r2SCAN+rVV10 run on Ge(100)(2×1) with two Br atoms per dimer (one on each Ge), etch step (*Ge)2GeBr2 → the surface without it + GeBr2(g) (GeBr2 leaving; once the site has reacted with 1 Br2), cell area 1.28 nm² (remark: includes the strain of a crowded layer; one ligand starts as a bridge to another atom; other bonds change too) finished: Ge-Ge distance at the transition state (a bond that the reaction breaks, shorter of two) = 2.59 Å, Ge-Ge distance at the transition state (a bond that the reaction breaks, longer of two) = 3.24 Å